Calculations on an O atom (bonded to 2 Ga and 1 Zn; 3.31 Å from the defect) at interstitial H (charge -1; as H on metal; nearest metals Zn at 1.6 Å, Zn at 1.8 Å, In at 2.7 Å, Zn at 3.2 Å and Zn at 3.6 Å) in non-crystalline InGaZnO₄ formed by cooling at 270 kelvin per picosecond with DFT (r2SCAN) (remark: such values missed their lab check; a learned potential made the glass; the structure isn't a minimum in HSE06; usually not the lowest form at this charge) yield a C_Q(¹⁷O) of 4.81 MHz and a quadrupolar asymmetry parameter η_Q of 0.86.